First-principles data

According to r²SCAN+rVV10, silicon-doped Hf₀.₅Zr₀.₅O₂, antipolar orthorhombic phase (Pbca), dopant concentration 12.5% of cation sites (stress-free, Hf₁₄Zr₁₄Si₄O₆₄ SQS supercell, one configuration) (remark: not checked against measurements) has a shortest edge of the pseudocubic cell of 5.010 Å, a middle edge of the pseudocubic cell of 5.055 Å and a longest edge of the pseudocubic cell of 5.200 Å.

At the optB88-vdW//rev-vdW-DF2 level, CH₂CNCH₂* → CH₂CN* + CH₂* on Si-terminated NiSi₂(111) (remark: the same calculation in rev-vdW-DF2 missed its lab check) shows an activation barrier from the adsorbed reactant of 0.87 eV.